Simulation summary

Task: estimate the harmonic transition-state theory on RPBE//rev-vdW-DF2 result for SiF2(CH3)2* dissociation to SiF(CH3)2* + F* at the (110) surface of molybdenum (remark: the reactant is unbound in this method, so this means little).
Answer: log10(k_f/s⁻¹) at 200 °C 0.2, log10(k_f/s⁻¹) at 300 °C 2.0 and log10(k_f/s⁻¹) at 400 °C 3.3

Q: What does harmonic transition-state theory on optB88-vdW//rev-vdW-DF2 give for the reaction W(OH)Cl4* → WOCl4* + H* on W(110) (remark: the same calculation in rev-vdW-DF2 missed its lab check on barriers)?
A: The log10(k_f/s⁻¹) at 200 °C is 6.8, the log10(k_f/s⁻¹) at 300 °C is 8.0, the log10(k_f/s⁻¹) at 400 °C is 8.8 and the log10 of the reverse rate constant in s⁻¹ at 300 °C, per site at unit coverages is 0.6.

Q: What does harmonic transition-state theory on optB88-vdW//rev-vdW-DF2 give for the reaction Rh(acac)* → Rh(CH3C(O)CHC(CH2)O)* + H* on Rh(211) (acac: acetylacetonate) (remark: the same calculation in rev-vdW-DF2 missed its lab check on barriers)?
A: The log10(k_f/s⁻¹) at 200 °C is 8.6, the log10(k_f/s⁻¹) at 300 °C is 9.3, the log10(k_f/s⁻¹) at 400 °C is 9.8 and the log10 of the reverse rate constant in s⁻¹ at 300 °C, per site at unit coverages is 4.5.

Q: What does harmonic transition-state theory on rev-vdW-DF2 give for the reaction Ru(EtCp)(dmpd)* + O* → Ru(dmpd)* + cyclo[C(CH2CH3)(O)CHCHCHCH]* on Ru(0001) precovered with 5.0 O per nm² (1.59 nm² cell, dmpd: 2,4-dimethylpentadienyl) (remark: this method missed its lab check on clean surfaces' barriers; a lower path, on which other bonds change too, may exist; DFT didn't follow the whole path; may be too fast, as any rise to the separated fragments isn't counted)?
A: The log10 of the forward rate constant in site⁻¹ s⁻¹ at 200 °C and unit coverages is -8.0, the log10 of the forward rate constant in site⁻¹ s⁻¹ at 300 °C and unit coverages is -4.3 and the log10 of the forward rate constant in site⁻¹ s⁻¹ at 400 °C and unit coverages is -1.7.

Q: What does harmonic transition-state theory on RPBE//rev-vdW-DF2 give for the surface reaction Al(CH3CH(CH2)CH3)3Cl(ads) + Ta(CH3)3Cl(ads) → Al(CH3CH(CH2)CH3)2Cl(ads) + Ta(CH3CH(CH2)CH3)(CH3)3Cl(ads) on Al3Ta(110) with Al termination?
A: The log10 of the forward rate constant in site⁻¹ s⁻¹ at 200 °C and unit coverages is -20.3, the log10 of the forward rate constant in site⁻¹ s⁻¹ at 300 °C and unit coverages is -14.8 and the log10 of the forward rate constant in site⁻¹ s⁻¹ at 400 °C and unit coverages is -10.8.

Q: What does harmonic transition-state theory on optB88-vdW//rev-vdW-DF2 give for the reaction CH2C(CH2)C(CH2)CH2* → CH2C(CH)C(CH2)CH2* + H* on Al-terminated RuAl(100) (remark: the same calculation in rev-vdW-DF2 missed its lab check on barriers)?
A: The log10(k_f/s⁻¹) at 200 °C is -5.6, the log10(k_f/s⁻¹) at 300 °C is -2.4, the log10(k_f/s⁻¹) at 400 °C is -0.1 and the log10 of the reverse rate constant in s⁻¹ at 300 °C, per site at unit coverages is 7.4.

Q: What does harmonic transition-state theory on optB88-vdW//rev-vdW-DF2 give for the reaction SiF2I2* → SiFI2* + F* on Si-terminated CoSi2(111) (remark: the same calculation in rev-vdW-DF2 missed its lab check on barriers; the path may rise further; only an estimate, as no saddle converged)?
A: The log10(k_f/s⁻¹) at 200 °C is 1.7, the log10(k_f/s⁻¹) at 300 °C is 3.6, the log10(k_f/s⁻¹) at 400 °C is 4.9, the log10 of the reverse rate constant in s⁻¹ at 300 °C, per site at unit coverages is -1.3 and the log10 of the reaction probability per incident gas molecule at 300 °C is -8.7.

Q: What does harmonic transition-state theory on r²SCAN+rVV10//rev-vdW-DF2 give for CHNC(CH3)NC(ads) → CH3CNCH(ads) + CN(ads) on Ir(111) (remark: the same calculation in rev-vdW-DF2 missed its lab check on barriers)?
A: The log10(k_f/s⁻¹) at 200 °C is -4.2, the log10(k_f/s⁻¹) at 300 °C is -1.1, the log10(k_f/s⁻¹) at 400 °C is 1.0 and the log10 of the reverse rate constant in s⁻¹ at 300 °C, per site at unit coverages is 6.6.

Q: What does harmonic transition-state theory on r²SCAN+rVV10//rev-vdW-DF2 give for the reaction NH3* + Cl* → NH2* + HCl* on Mo/N-terminated β-Mo2N(001) (remark: the same calculation in rev-vdW-DF2 missed its lab check on barriers; the program warned about an electronic state)?
A: The log10 of the forward rate constant in site⁻¹ s⁻¹ at 200 °C and unit coverages is -5.8, the log10 of the forward rate constant in site⁻¹ s⁻¹ at 300 °C and unit coverages is -2.7 and the log10 of the forward rate constant in site⁻¹ s⁻¹ at 400 °C and unit coverages is -0.6.

Q: What does harmonic transition-state theory on rev-vdW-DF2 give for the reaction TaCp(CO)4* → Ta(CO)4* + (Cp)* on Si-terminated TaSi2(10-12) (remark: this method missed its lab check on barriers; the surface itself rearranges; DFT didn't follow the whole path)?
A: The log10(k_f/s⁻¹) at 200 °C is 2.1, the log10(k_f/s⁻¹) at 300 °C is 4.1, the log10(k_f/s⁻¹) at 400 °C is 5.6, the log10 of the reverse rate constant in s⁻¹ at 300 °C, per site at unit coverages is -2.8 and the log10 of the reaction probability per incident gas molecule at 300 °C is -5.5.

Task: estimate the harmonic transition-state theory on rev-vdW-DF2 result for the elementary step AlFI* → AlF* + I* at the Al/Ir-terminated (110) surface of IrAl (remark: this method missed its lab check on barriers; DFT didn't follow the whole path).
Answer: log10(k_f/s⁻¹) at 200 °C 10.6, log10(k_f/s⁻¹) at 300 °C 10.9, log10(k_f/s⁻¹) at 400 °C 11.1 and log10 of the reverse rate constant in s⁻¹ at 300 °C, per site at unit coverages 6.7

Q: What does harmonic transition-state theory on RPBE//rev-vdW-DF2 give for the CH3NCCH2 + O → CH2CNCH2 + OH reaction with all species adsorbed on Cu(111)?
A: The log10 of the forward rate constant in site⁻¹ s⁻¹ at 200 °C and unit coverages is 6.5, the log10 of the forward rate constant in site⁻¹ s⁻¹ at 300 °C and unit coverages is 7.6, the log10 of the forward rate constant in site⁻¹ s⁻¹ at 400 °C and unit coverages is 8.3 and the log10 of the reverse rate constant in s⁻¹ at 300 °C, per site at unit coverages is 4.9.

Q: What does harmonic transition-state theory on RPBE//rev-vdW-DF2 give for the fragmentation of adsorbed SiHN(CH3)2 into N(CH3)2 and SiH adspecies on Si-terminated Mo3Si(110)?
A: The log10(k_f/s⁻¹) at 200 °C is 9.8, the log10(k_f/s⁻¹) at 300 °C is 10.6, the log10(k_f/s⁻¹) at 400 °C is 11.1 and the log10 of the reverse rate constant in s⁻¹ at 300 °C, per site at unit coverages is 11.1.

Task: estimate the harmonic transition-state theory on optB88-vdW//rev-vdW-DF2 result for the reaction Ta(N(CH3)2)(NH)* → Ta(N(CH3)2)* + NH* on N-terminated ε-TaN(10-11) (remark: the same calculation in rev-vdW-DF2 missed its lab check on barriers; the saddle has no imaginary mode on a rigid slab).
Answer: log10(k_f/s⁻¹) at 200 °C 5.0, log10(k_f/s⁻¹) at 300 °C 6.6, log10(k_f/s⁻¹) at 400 °C 7.7 and log10 of the reverse rate constant in s⁻¹ at 300 °C, per site at unit coverages 8.0

Q: What does harmonic transition-state theory on optB88-vdW//rev-vdW-DF2 give for the surface reaction cyclo[C(CCH2)CHCHCHCH]* → cyclo[C(CCH2)CCHCHCH]* + H* on a CsCl-type RuSi(110) surface terminated by both Ru and Si (remark: the same calculation in rev-vdW-DF2 missed its lab check on barriers; the barrier may be too low, as DFT didn't follow the whole path)?
A: The log10(k_f/s⁻¹) at 200 °C is 5.4, the log10(k_f/s⁻¹) at 300 °C is 6.9, the log10(k_f/s⁻¹) at 400 °C is 8.0, the log10 of the reverse rate constant in s⁻¹ at 300 °C, per site at unit coverages is 3.8 and the log10 of the reaction probability per incident gas molecule at 300 °C is 0.0.